Compound, Space group, Method, Result
antifluorite Sr2Si, -, hybrid DFT (HSE06), calculated smallest direct gap 0.77 eV; calculated electronic band gap Eg with SOC included 0.74 eV; mass per unit volume 3.04 g cm⁻³; energy relative to competing phases 7 meV/atom
BaHfSe3, P-1, hybrid DFT (HSE06), calculated smallest direct gap 0.62 eV; calculated electronic band gap Eg with SOC included 0.47 eV
tetragonal Mg4VO5, I4/m, hybrid DFT (HSE06), calculated smallest direct gap 3.25 eV
pyrochlore Y2Zr2O7, -, hybrid DFT (HSE06), calculated smallest direct gap 4.46 eV; calculated electronic band gap Eg with SOC included 4.41 eV
monoclinic Al4GeO8, C2/m, hybrid DFT (HSE06), calculated smallest direct gap 6.01 eV; calculated electronic band gap Eg with SOC included 5.95 eV
monoclinic Ac5Rh2O12, C2/m, hybrid DFT (HSE06), calculated smallest direct gap 0.12 eV
rhombohedral ordered Ge0.75Si0.25Te, R3m, hybrid DFT (HSE06), calculated smallest direct gap 0.43 eV; calculated electronic band gap Eg with SOC included 0.38 eV
orthorhombic CaGe2O5, Cmce, hybrid DFT (HSE06), calculated smallest direct gap 4.35 eV; calculated electronic band gap Eg with SOC included 4.35 eV